Computed values

Crystal	Symmetry	Case	experimental value	Theory	Result
NbRu₃O₈	#65	(100) biaxial strain, ε = +1%	-	GFN1-xTB (tight binding)	volume 11 Å³/atom
C	#227	+4.5% axial strain along [001] at fixed cross-section	-	non-SCC DFTB (tight binding)	energy relative to the unstrained cell 37.86 meV/atom; uniaxial stress, positive in tension 46.14 GPa
Ru	-	+2.25% biaxial (0001) strain at constant perpendicular cell length	-	optB86b-vdW	density of states within about 0.2 eV of the Fermi level 0.837 states/eV per atom; mean Fermi velocity 6.499 10⁵ m/s; energy relative to the unstrained cell 30.89 meV/atom; mean in-plane stress, positive in tension 15.47 GPa
HfW₂MoN₄	#164	-	-	GGA-PBE	volume 11 Å³/atom
ordered WS₀.₂₅Se₁.₇₅	#6	-	-	GFN1-xTB (tight binding)	calculated band gap 1.3 eV
Mg₂GaAl₃O₈	#12	-	-	PBEsol+D3	mean electron effective mass 0.33 m_e
ordered WS₁.₂Se₀.₈	#8	(001) biaxial strain, ε = -0.8%	-	PET-OMat-S+D3(BJ) (machine-learned potential)	energy relative to the unstrained cell 0.929 meV/atom; mean in-plane stress, positive in tension -1.048 GPa
rock-salt AgCl	Fm-3m	+1.5% uniaxial strain along [110]	unstrained AgCl (Fm-3m): band gap 3.25 eV (0 K, indirect)	GGA-PBEsol	calculated band gap 0.7 eV